DFT results

| Compound | Space group | Case | Method | Result |
|---|---|---|---|---|
| Ga6SbBi5 | Pmm2 | +0.8% uniaxial strain along [100] | GGA-PBEsol | density of states within about 0.4 eV of the Fermi level 0.099 states/eV per atom; energy relative to the unstrained cell 0.380 meV/atom; uniaxial stress, positive in tension 0.457 GPa |
| AlB2As3 | P-6m2, no. 187 | at 8 GPa | PBE+D3(BJ) | density of states within about 0.4 eV of the Fermi level 0.262 states/eV per atom |